First-principles data

tetragonal RbLiTe [P4/nmm] by r²SCAN+rVV10 => volumetric mass density 3.83 g/cc, formation energy ΔEcp relative to the most competing phases -65 meV atom⁻¹, cohesion energy 2.90 eV/atom